Calculated properties

Within r2SCAN+rVV10, Sn in place of Nb at the 180° domain wall on (11-20) in R3c LiNbO3 (the Y wall, charge -1, defect at (0.5, 0.5, 0.5) of the non-polar parent's rhombohedral cell, one defect per 82 Å² of wall) (remark: not checked against measurements) is found to have a total barrier to moving the same area of domain wall with no defect present of 0.212 eV. Within GGA-PBEsol, a cell of 16 MgO formula units in the NaCl structure with 3 Be substituting for Mg (most stable configuration found, fully relaxed cell, monoclinic Cm, pseudocubic a ≤ b ≤ c, monodomain, constant strain, T = 0 K) (remark: not checked against measurements; r2SCAN+rVV10 misses the rise in permittivity seen in real (Be,Mg)O films) is found to have a ΔD/(ε_0 ΔE) along a between E = ±1 MV/cm of 9.70, an a-axis polarisation induced by a field of 1 MV/cm in the less polarisable sense of 0.77 μC/cm2, an energy storage density at 1 MV/cm along the a axis, in the stiffer sense of 0.38 J/cm³, an electric-field-induced polarisation at 1 MV/cm along the softer of the ±a directions of 0.77 μC/cm2 and an energy stored per unit volume at 1 MV/cm along a, in the more easily polarised sense of 0.39 J/cm³. Within LAK on r2SCAN geometries, an H atom (neighbours Zn at 1.63 Å (which has 2 O), Zn at 1.71 Å (3 O); nearest O at 2.58 and 3.10 Å; H at 2.24 Å) at an O vacancy holding two H (charge 0; as two H on metals; the missing O was bonded to 2 Ga and 1 Zn; nearest metals Zn at 1.7 Å, Ga at 2.0 Å, Ga at 2.7 Å, Zn at 2.8 Å and Zn at 3.5 Å) in amorphous InGaZnO₄ with a low mass density of 5.24 g cm⁻³ (remark: such values missed their lab check, which had only other elements; a learned potential made the glass; includes a lasting rearrangement of the glass) is found to have a quadrupolar coupling C_Q(²H) of 0.059 MHz and a quadrupolar asymmetry parameter η_Q of 0.48. the gas-phase dissociative electron attachment e⁻ + ZnEt(OMe) → ZnEt + OCH3⁻ was studied in PBE0-D3(BJ)//ωB97X-D3(BJ) (remark: not checked against measurements), where its thermochemical threshold at 0 K equals 2.06 eV. Within r²SCAN, cobalt at the coincidence-lattice interface of molybdenum (110) with the oxygen-terminated (0001) face of α-quartz SiO₂ (solute at the most stable interstitial site, one per 1.19 nm², 17:6 coincidence cell, 4.7° rotation, SiO₂ strained by -0.9% and -4.3%) (remark: not checked against measurements; an idealized interface, with no sites tried inside the SiO2; the partner has distorted) is found to have a segregation energy relative to a substitutional site in bulk Mo (negative = favorable segregation) of -0.88 eV. Within HSE06-D3(BJ)//r2SCAN+rVV10, the reaction O-H* + HfCl4 → O-HfCl3* + HCl at a full inhibitor layer of trimethoxy(propyl)silane (bound by Si(nPr)(OMe)3 + H* → SiC5H13O2* + CH4O; 2.8 per nm²), less one molecule per cell, on amorphous SiO₂ with 4.1×10¹⁴ OH/cm² (1.45 nm² supercell) (remark: not checked against measurements; one patch of a glass that a learned potential made; the slab has a lower form) is found to have a ΔE_rxn (separated reactants → adsorbed products) of -1.28 eV. Within r2SCAN (VASP), B2 RuGa in Pm3̄m (remark: not checked against measurements) is found to have a Fermi surface area (both spin channels included) of 52.5 Å⁻², a Fermi velocity averaged over the Fermi surface of 6.91 ×10⁵ m/s and a density of states at the Fermi level of 0.872 states/(eV atom). Within RPBE//rev-vdW-DF2, *SiCl₂F₂ → *SiCl₂F + *F on t-WSi₂(112) (tetragonal phase, Si-terminated) (remark: not checked against measurements) is found to have a Δ_rE for separately adsorbed species of -1.14 eV.